PBEsol run on IrIn2Sn2 (space group P4/nbm, #125), 2:2 superlattice finished: density of electronic states g(E) within roughly 0.4 eV on either side of the Fermi level = 0.464 states/eV per atom
LDA run on Cr3Si-type Mo3Al (remark: doubtful: it includes the strain energy of another functional's geometry) finished: formation energy from the elements = -0.24 eV/atom
PBEsol run on Ba2Mg2BiSbH2 (space group P21/m, #11), 2:2 superlattice finished: hole effective mass (harmonic mean over directions) = 0.286 m_0
r²SCAN run on GeZrO3 (space group R3m, #160) finished: hole effective mass (harmonic mean over directions) = 1.552 m_0